Simulation summary

Compound; Case; Method; Shortest N(adsorbate)-Cu(surface) bond length [Å]; Largest change in N-H bond length on adsorption [Å]
NH2 on unpassivated, bare Cu(100); adsorbed without dissociation, 0.99/nm²; r²SCAN+rVV10; 1.94; -0.011